Computed values

Compound, Space group, Theory, Remark, Result
ordered Hg0.5Zn0.5Se0.5S0.5, "R3m, No. 160", r²SCAN+SOC, "The undoped crystal's own electrons and holes change the coefficient by 10 μV/K or more up to 10¹⁸ per cm³ at 600 K and up to 10¹⁹ at 900 K, and the second set's often at heavier doping and lower temperature too. Those values hang on the gap, and on giving electrons and holes the same relaxation time. r2SCAN usually makes a gap too narrow. HSE06 gives these bands a gap of 1.18 eV", undoped conductivity over relaxation time (600 K) 0.011 ×10¹⁸ per Ω m s; undoped conductivity over relaxation time (900 K) 0.15 ×10¹⁸ per Ω m s
AgNbS3, "Cmcm, No. 63", HSE06+SOC, -, "undoped conductivity over relaxation time (a, 300 K) 0.0030 ×10¹⁸ per Ω m s; undoped conductivity over relaxation time (a, 600 K) 0.13 ×10¹⁸ per Ω m s; undoped conductivity over relaxation time (a, 900 K) 0.58 ×10¹⁸ per Ω m s; undoped conductivity over relaxation time (b, 300 K) 0.0030 ×10¹⁸ per Ω m s; undoped conductivity over relaxation time (b, 600 K) 0.13 ×10¹⁸ per Ω m s; undoped conductivity over relaxation time (b, 900 K) 0.61 ×10¹⁸ per Ω m s"
CuGaTeSe, I212121, HSE06+SOC, -, undoped conductivity over relaxation time (600 K) 6.8e-05 ×10¹⁸ per Ω m s; undoped conductivity over relaxation time (900 K) 0.0045 ×10¹⁸ per Ω m s
AgBO2, Cc, r²SCAN+SOC, -, "undoped conductivity over relaxation time (best conducting, 900 K) 0.00025 ×10¹⁸ per Ω m s; undoped conductivity over relaxation time (second, 900 K) 0.00023 ×10¹⁸ per Ω m s; undoped conductivity over relaxation time (third, 900 K) 0.00013 ×10¹⁸ per Ω m s"
ordered CuGaTe0.5Se1.5, "C2, No. 5", r²SCAN+SOC, "The undoped crystal's own electrons and holes change the coefficient by 10 μV/K or more up to 10¹⁸ per cm³ at 600 K and up to 10¹⁹ at 900 K, and the second set's often at heavier doping and lower temperature too. Those values, of which some even have their sign reversed, hang on the gap, and on giving electrons and holes the same relaxation time. r2SCAN usually makes a gap too narrow. HSE06 gives these bands a gap of 1.22 eV", "undoped conductivity over relaxation time (third, 300 K) 4.4e-05 ×10¹⁸ per Ω m s; undoped conductivity over relaxation time (third, 600 K) 0.021 ×10¹⁸ per Ω m s; undoped conductivity over relaxation time (third, 900 K) 0.21 ×10¹⁸ per Ω m s"
ordered Cd0.125Zn0.875Se, "F-43m, No. 216", r²SCAN+SOC, -, undoped conductivity over relaxation time (900 K) 0.00033 ×10¹⁸ per Ω m s
wurtzite-stannite Cu2HgGeS4, Pmn21, r²SCAN+SOC, "The undoped crystal's own electrons and holes change the coefficient by 10 μV/K or more up to 10¹⁹ per cm³ at 600 K and up to 10²⁰ at 900 K, and the second set's often at heavier doping and lower temperature too. Those values, of which some even have their sign reversed, hang on the gap, and on giving electrons and holes the same relaxation time. r2SCAN usually makes a gap too narrow. HSE06 gives these bands a gap of 1.18 eV", "undoped conductivity over relaxation time (a, 300 K) 0.0018 ×10¹⁸ per Ω m s; undoped conductivity over relaxation time (a, 600 K) 0.15 ×10¹⁸ per Ω m s; undoped conductivity over relaxation time (a, 900 K) 0.80 ×10¹⁸ per Ω m s; undoped conductivity over relaxation time (b, 300 K) 0.0016 ×10¹⁸ per Ω m s; undoped conductivity over relaxation time (b, 600 K) 0.13 ×10¹⁸ per Ω m s; undoped conductivity over relaxation time (b, 900 K) 0.67 ×10¹⁸ per Ω m s"
Cl4Cs2I2Pd, "I4/mmm, No. 139", r²SCAN+SOC, "The undoped crystal's own electrons and holes change the coefficient by 10 μV/K or more up to 10¹⁸ per cm³ at 600 K and up to 10¹⁹ at 900 K, and the second set's often at heavier doping and lower temperature too. Those values, of which some even have their sign reversed, hang on the gap, and on giving electrons and holes the same relaxation time. r2SCAN usually makes a gap too narrow. HSE06 gives these bands a gap of 1.30 eV", "undoped conductivity over relaxation time (a, 600 K) 0.0026 ×10¹⁸ per Ω m s; undoped conductivity over relaxation time (a, 900 K) 0.036 ×10¹⁸ per Ω m s; undoped conductivity over relaxation time (c, 600 K) 0.055 ×10¹⁸ per Ω m s; undoped conductivity over relaxation time (c, 900 K) 1.0 ×10¹⁸ per Ω m s"
Nb2NiRuSn2, I-42d, r²SCAN+SOC, "The undoped crystal's own electrons and holes change the coefficient by 10 μV/K or more up to 10¹⁹ per cm³ at 600 K and up to 10²⁰ at 900 K, and the second set's often at heavier doping and lower temperature too. Those values, of which some even have their sign reversed, hang on the gap, and on giving electrons and holes the same relaxation time. HSE06 gives these bands a gap of 0.58 eV", "undoped conductivity over relaxation time (a, 300 K) 0.0018 ×10¹⁸ per Ω m s; undoped conductivity over relaxation time (a, 600 K) 0.16 ×10¹⁸ per Ω m s; undoped conductivity over relaxation time (a, 900 K) 1.0 ×10¹⁸ per Ω m s; undoped conductivity over relaxation time (c, 300 K) 0.00095 ×10¹⁸ per Ω m s; undoped conductivity over relaxation time (c, 600 K) 0.085 ×10¹⁸ per Ω m s; undoped conductivity over relaxation time (c, 900 K) 0.53 ×10¹⁸ per Ω m s"
chalcopyrite As2GeMg, -, HSE06+SOC, -, undoped conductivity over relaxation time (900 K) 0.00031 ×10¹⁸ per Ω m s
ClZr, "R-3m, No. 166", HSE06+SOC, -, undoped conductivity over relaxation time (300 K) 14 ×10¹⁸ per Ω m s; undoped conductivity over relaxation time (600 K) 19 ×10¹⁸ per Ω m s; undoped conductivity over relaxation time (900 K) 23 ×10¹⁸ per Ω m s
RbSb2, "C2/m, No. 12", r²SCAN+SOC, "The undoped crystal's own electrons and holes change the coefficient by 10 μV/K or more up to 10¹⁸ per cm³ at 600 K and up to 10¹⁹ at 900 K, and the second set's often at heavier doping and lower temperature too. Those values, of which some even have their sign reversed, hang on the gap, and on giving electrons and holes the same relaxation time. r2SCAN usually makes a gap too narrow. HSE06 gives these bands a gap of 0.83 eV", "undoped conductivity over relaxation time (best conducting, 300 K) 1.8e-05 ×10¹⁸ per Ω m s; undoped conductivity over relaxation time (best conducting, 600 K) 0.020 ×10¹⁸ per Ω m s; undoped conductivity over relaxation time (best conducting, 900 K) 0.28 ×10¹⁸ per Ω m s; undoped conductivity over relaxation time (second, 300 K) 1.3e-05 ×10¹⁸ per Ω m s; undoped conductivity over relaxation time (second, 600 K) 0.016 ×10¹⁸ per Ω m s; undoped conductivity over relaxation time (second, 900 K) 0.21 ×10¹⁸ per Ω m s"